Calculated properties

[HSE06 on r2SCAN geometries] InGaZnO4 (amorphous, low density, 5.53 g/cm³), Ga atom (bonded to 5 O; 3.89 Å from the defect) at an O vacancy holding two H (charge 0; as two H on metals; the missing O was bonded to 1 In, 1 Ga and 1 Zn; nearest metals Zn at 2.6 Å, In at 2.6 Å, Ga at 2.7 Å, Zn at 2.9 Å and Zn at 3.2 Å) (remark: such values missed their lab check; a learned potential made the glass): NQCC C_Q for Ga-71 = 11.3 MHz